First-principles data

Compound	Symmetry	Case	Theory	Remark	Result
iridium germanide (IrGe4)	P3121	Mn(Ge) (site 1 of 3), 1 in every 24 substituted	hybrid DFT (HSE06)	-	density of states within about 0.4 eV of the Fermi level 0.172 states/eV per atom; spin polarisation near the Fermi level 8.33 %; net spin moment of the cell 4.747 μB; largest spin moment on one atom 4.404 μB
titanium vanadium aluminum carbide (Ti4VAl2C3)	R3m	Si(C) (site 2 of 3), 1 in every 12 substituted	BEEF-vdW	-	density of states within about 0.4 eV of the Fermi level 0.452 states/eV per atom
La4BiAsSe2	P2/m	Bi(i)^{0}, calculated in a cell of 32 atoms	HSE03	-	density of states within about 0.4 eV of the Fermi level 0.376 states/eV per atom
Mn-Co-Ni compound Mn2Co3Ni3	P4mm	N(i)^{0}, calculated in a cell of 32 atoms	DFT-PBEsol	-	density of states within about 0.4 eV of the Fermi level 1.309 states/eV per atom; spin polarisation near the Fermi level 28.50 %; net spin moment of the cell 30.1 μB; largest spin moment on one atom 2.556 μB
vanadyl molybdate	P4/n	La(Mo), 1 in every 4 substituted	DFT (r2SCAN)	-	density of states within about 0.4 eV of the Fermi level 0.159 states/eV per atom; spin polarisation near the Fermi level 47.74 %; net spin moment of the cell 0.963 μB; largest spin moment on one atom 0.152 μB
Ta3WC3	R3m	neutral W interstitial, 28-atom cell	OFR2	-	density of states within about 0.4 eV of the Fermi level 0.389 states/eV per atom
Mn-Au-Ag compound MnAu4Ag	P4/mmm	Ni(Mn), 1 in every 4 substituted	DFT-PBEsol	not the ground state	density of states within about 0.4 eV of the Fermi level 0.383 states/eV per atom; spin polarisation near the Fermi level -24.00 %; net spin moment of the cell 12.78 μB; largest spin moment on one atom 3.986 μB
Sr2Cu4GeP3	P-4m2	Sb(P) (4-fold site), 1 in every 12 substituted	HISS	-	density of states within about 0.4 eV of the Fermi level 0.227 states/eV per atom